Simulation summary

[r2SCAN+rVV10] Ag8Au3 (C2/m): net spin moment = 0.00 μB/atom
[DFT-r2SCAN] Sc-Zr-Co compound ScZr₂Co (Pnma): net spin moment = 0.00 μB/atom
[DFT-r2SCAN] Mg-Ti compound MgTi (Cmme): net spin moment = 0.00 μB/atom
[r2SCAN+rVV10] Zn(IO₃)₂·2H₂O (P1̄): net spin moment = 0.00 μB/atom
[DFT-r2SCAN] niobium aluminum carbide Nb₃AlC (Pm3̄m) (remark: the magnetic order is undecided): net spin moment = 0.22 μB/atom
[MS2] Co-Al compound CoAl₄ (Cmmm): net spin moment = 0.00 μB/atom
[r2SCAN+rVV10] Mg-Al compound Mg₈Al (I4/mmm): net spin moment = 0.00 μB/atom
[DFT-r2SCAN] bismuth oxide Bi₂₅O₃₈ (P1) (remark: the magnetic order is undecided): net spin moment = 0.02 μB/atom
[r2SCAN+rVV10] sodium calcium scandium telluride NaCaSc₃Te₆ (C2): net spin moment = 0.00 μB/atom
[r2SCAN+rVV10] vanadium(III) fluoride (VF₃) (R3̄c): net spin moment = 0.50 μB/atom
[DFT-HSE06] lithium nickel vanadate (LiNiVO₄) (Imma): net spin moment = 0.00 μB/atom
[r2SCAN+rVV10] calcium hafnium nitride CaHfN₂ (R3̄m): net spin moment = 0.00 μB/atom
[r2SCAN+U] barium lead tungsten oxide Ba₇PbW₁₆O₄₈ (C2/m) (remark: the magnetic order is undecided): net spin moment = 0.22 μB/atom
[DFT-r2SCAN] Mn3Co4Ga (I4/mmm): net spin moment = 1.52 μB/atom
[DFT-r2SCAN] HgS₂O₇ (P1̄): net spin moment = 0.00 μB/atom
[DFT-r2SCAN] tantalum tetratelluride (TaTe₄) (P4/mcc): net spin moment = 0.00 μB/atom
[r2SCAN+rVV10] calcium lanthanum tungsten oxide CaLa₂WO₇ (P2₁/c): net spin moment = 0.00 μB/atom
[r2SCAN+rVV10] YZr2N3 (I4/mmm): net spin moment = 0.00 μB/atom
[DFT-r2SCAN] cerium molybdenum oxide CeMoO₄ (C2/c): net spin moment = 0.33 μB/atom
[r2SCANh] bismuth scandium tungsten nitride BiSc₁₅W₁₆N₄₈ (R3): net spin moment = 0.00 μB/atom
[DFT-r2SCAN] Ca-Y-Zn compound CaY₄Zn₅ (P4/mmm): net spin moment = 0.00 μB/atom
[DFT-r2SCAN] barium palladium lead arsenide BaPd₂PbAs (P4/nmm): net spin moment = 0.00 μB/atom
[DFT-r2SCAN] barium strontium molybdenum nitride Ba₇Sr₅Mo₄N₁₆ (P2₁): net spin moment = 0.00 μB/atom
[DFT-r2SCAN] aluminum silicide Al₄Si (I4/m): net spin moment = 0.00 μB/atom
[DFT-HSE06] calcium yttrium oxide CaY₂O₄ (Pnma): net spin moment = 0.00 μB/atom
[r2SCAN+rVV10] scandium titanium oxide Sc₂TiO₅ (C2/m): net spin moment = 0.00 μB/atom
[r2SCAN+rVV10] ordered Hf₀.₅Zr₀.₅ (P6̄m2): net spin moment = 0.00 μB/atom
[DFT-r2SCAN] PdSbAs (P2₁3): net spin moment = 0.00 μB/atom
[r2SCAN+rVV10] copper tantalum sulfide Cu₃Ta₁₄S₂₄ (P1): net spin moment = 0.00 μB/atom
[r2SCAN+rVV10] AgHoTeS (P3m1) (remark: 4f moments left out): net spin moment = 0.00 μB/atom
[DFT-r2SCAN] cerium manganese copper arsenide Ce₂Mn₃Cu₉As₇ (P6̄): net spin moment = 0.00 μB/atom
[DFT-r2SCAN] Mg₂GeSiN₄ (I4̄): net spin moment = 0.00 μB/atom